Calculated properties

As dangling-bond defect (Ga2In back-bonded) in the near-interface region of the Al2O3/In0.5Ga0.5As(110) stack, 1.1 Å into the In0.5Ga0.5As from interface 2, the lower (110) face of In0.5Ga0.5As against Al2O3, total charge 0, reaction: As-H + H2O → As-OH + H2
functional: RPBE
remark: one path at one site in one model; an end point may not be fully relaxed; not checked against measurements
E_final − [E(isolated neutral passivated site) + E(H2O, gas)]: 1.52 eV